Computed values

orthorhombic TiNb in Pmmn, #59 was studied in HISS, where its theoretical band gap equals 0.00 eV.
Within B1WC, NaCuBrI in P3m1 is found to have a theoretical band gap of 2.68 eV.
Within HSE06+D3, a free-standing 2D crystal of PbZnSeTe (bilayer, 0° twist, Se atop Zn) is found to have a theoretical band gap of 1.52 eV.
Within HSE06, monoclinic Ta2Pd5Ir5 in P2/c, #13 (superlattice with a 2 + 2 repeat) is found to have a theoretical band gap of 0.00 eV.
tetragonal LaV2Si2C in P4/mmm, #123 was studied in WC, where its theoretical band gap equals 0.00 eV.
Within LDA, ZnSnTe2 in R-3m (1 + 1 superlattice) is found to have a theoretical band gap of 0.00 eV.
Within PBEsol+DMFT, Ti2GaGe in P63/mmc is found to have a theoretical band gap of 0.00 eV.
Within r2SCAN, trigonal YLuAg2Te4 in P-3m1, #164 (superlattice with a 2 + 2 repeat) is found to have a theoretical band gap of 0.85 eV.
Within r²SCAN-L, trigonal NaAgCdS2 in P3m1, #156 is found to have a theoretical band gap of 0.31 eV.
Within HSE06, monoclinic Au2MnRhS4 in P2/c, #13 (superlattice with a 2 + 2 repeat) (remark: doubtful: the cell isn't fully relaxed) is found to have a theoretical band gap of 0.00 eV.
AgCu3Au3In in P3m1 (2 + 2 superlattice) was studied in PBEsol, where its theoretical band gap equals 0.00 eV.
triclinic LiCuSiS3 in P1, #1 (superlattice with a 1 + 1 repeat) was studied in r²SCAN50, where its theoretical band gap equals 5.69 eV.
tetragonal WFePt2 in P4/mmm, #123 was studied in mBEEF, where its theoretical band gap equals 0.00 eV.
A free-standing 2D crystal of SnAt2 (bilayer, parallel stacking, At over At) was studied in HSE06, where its theoretical band gap equals 1.92 eV.
SrPt2Ge in R-3m was studied in AM05, where its theoretical band gap equals 0.00 eV.
Within HSE06, monoclinic ordered RbAl0.5Ga0.5S2 in C2, #5 (superlattice with a 1 + 1 repeat) is found to have a theoretical band gap of 4.08 eV.
Within HSE06, RbBaP in F-43m is found to have a theoretical band gap of 1.59 eV.
Within r²SCAN+SOC, tetragonal Cu2AlFeS4 in I-4, #82 is found to have a theoretical band gap of 0.00 eV.
Within AM05, trigonal NaLaNiCuAs2 in P3m1, #156 (superlattice with a 1 + 1 repeat) is found to have a theoretical band gap of 0.00 eV.
monoclinic potassium thiogallate (KGaS2) in C2, #5 was studied in HSE06, where its theoretical band gap equals 4.19 eV.
Experiment gives CaO (Fm-3m) a band gap of 7.03 eV. quicklime (CaO) was studied in r²SCAN+SOC, where its theoretical band gap equals 4.17 eV.
trigonal ordered CeAuSi0.5Ge0.5 in P3m1, #156 (superlattice with a 1 + 1 repeat) was studied in TM, where its theoretical band gap equals 0.00 eV.
A free-standing 2D crystal of Co2AsTe2 (bilayer, parallel stacking, Te over Te) was studied in HISS+SOC, where its theoretical band gap equals 0.00 eV.
trigonal CaSn2Se3 in P-3m1, #164 was studied in HSE06, where its theoretical band gap equals 0.70 eV.